Computed values

When Pd solute substituting for Ir at the 60° dislocation with Burgers vector 1/2⟨110⟩ in iridium (Ir) (#225) (b = 1/2⟨110⟩, line direction ⟨110⟩, slip plane (111), defect spacing of 8.1 Å along the line) is calculated with DFT (PBEsol), the dNN(Pd) at the dislocation core is 2.64 Å, the Löwdin atomic charge of Pd at the dislocation core is 0.21 e, the core-centre distance of the minimum-energy site is 4.2 Å and the ΔV/V (Voronoi) of its most favorable site in the clean core is 8.2 %.